Calculated properties

Within r2SCAN on HSE06 geometries, carbon replacing boron complexed with carbon replacing boron in zinc-blende boron nitride (charge +1, spin 1/2, about Cs symmetry, nucleus: B with 4 N at 1.55 to 1.60 Å, 2.56 Å from the atom with the most spin, mean of 2 alike) (remark: in a test radical the isotropic part was over 25% off the all-electron value) is found to have an a_iso(¹¹B) of 6.58 MHz and a dipolar hyperfine coupling T of ¹¹B (A∥ = a_iso + 2T) of 1.25 MHz.